Compound; Space group; Case; Theory; Remark; Result
In-Zn-O in the amorphous phase (In:Zn at. ratio 2:1); -; "In atom (neighbours O at 2.12, 2.13, 2.15 and 2.18 Å; H at 1.79 Å; nearest metal Zn at 3.09 Å; 1.79 Å from the defect) at an O vacancy holding one H (charge +1; as H on metal; the missing O was bonded to 2 In and 1 Zn; nearest metals Zn at 1.8 Å, In at 2.1 Å, In at 2.6 Å, In at 3.7 Å and Zn at 3.8 Å)"; r2SCAN ΔSCF; "not checked against measurements; a learned potential made the glass; includes a lasting rearrangement of the glass; without the cell's charged background, about 0.2 eV higher per unit of positive charge"; In 3d XPS binding energy shift vs. the mean over In atoms in the defect-free film 0.20 eV
m-hafnium dioxide; -; Se on the O site, charge -1, spin 1/2, on the O site with 3 Hf at a mean 2.08 Å, about C1 symmetry, nucleus: Hf with 7 O at 2.05 to 2.27 Å, 5.53 Å from the atom with the most spin; DD-PBE0 on HSE06 geometries; "hardly checked against measurements for such a metal; the orbital term is left out, and may be large; the isotropic part lacks core polarization"; "¹⁷⁷Hf Fermi contact hyperfine interaction 11.1 MHz; ¹⁷⁷Hf anisotropic hyperfine parameter b (A∥ = a + 2b) -0.29 MHz"
Cu; Fm-3m; cleavage through a sheet of Sn on Cu sites in the (111) plane, 2.01 Sn per nm² or 1 per 9 primitive cells of the plane, neutral cell, cut between atomic planes 2.06 Å apart, with Sn on the relaxed surface after cleaving; r2SCAN meta-GGA; -; "Sn Bader charge 0.24 e; nearest Sn–Cu separation 2.633 angstrom; signed perpendicular distance Δz of Sn above the outermost atom of the host 0.62 angstrom"
fragmentation of adsorbed C2H5 into CH3 and CH2 adspecies on Al-terminated Ni2Al3(10-11); -; -; harmonic transition-state theory on rev-vdW-DF2; this method missed its lab check on barriers; "log10 kf(200 °C) in s⁻¹ -6.5; log10 kf(300 °C) in s⁻¹ -3.1; log10 kf(400 °C) in s⁻¹ -0.6; base-10 logarithm of the per-site reverse rate constant in s⁻¹ at 300 °C and unit coverages -7.7"
Ga on As's site near the interface of pseudomorphic In0.5Ga0.5As on InP(001); -; 9.6 Å into the In0.5Ga0.5As from interface 2, at a site bonded to 2 Ga + 2 In, Fermi level at the VBM of In0.5Ga0.5As, against α-Ga and grey As; HISS; "one site in one model; a hybrid's energy for a metal is a doubtful reference; not checked against measurements"; "formation energy (q = 0) 2.42 eV; formation energy (q = -1) 2.97 eV; formation energy (q = -2) 3.90 eV"
gas-phase dissociation Y(vinyl)3⁻ → Y(vinyl)2 + C2H3⁻; -; -; ωB97M-V//ωB97X-D3(BJ); not checked against measurements; 0 K dissociation energy 3.10 eV
bare β-Ga2O3(010); -; "surface Ga atom (bonded to 3 O, and to N of the adsorbate; 0.1 Å below the adsorbate-free surface's top heavy atom) beside intact adsorbed pyridine, coverage 0.73 per nm²"; PBEsol ΔSCF on r2SCAN+rVV10 geometries; "its lab check passed, but had no case like this; the surface is metastable, as it has a lower form; its calibration, in a metal, may not carry over"; Ga 2p3/2 BE (vs. E_vac of the adsorbate-free surface, one-point calibration to experiment) 1122.83 eV
hexagonal gallium(III) nitride; -; Ca on the Ga site neighboring Ca on the Ga site, charge -1, spin 1/2, about Cs symmetry, nucleus: Ca with 4 N at 2.20 to 2.24 Å, part of the defect, 2.24 Å from the atom with the most spin; DD-PBE0 on HSE06 geometries; -; "eQV_zz/h for ⁴³Ca -3.08 MHz; Voronoi spin population of the atom 0.037 electrons"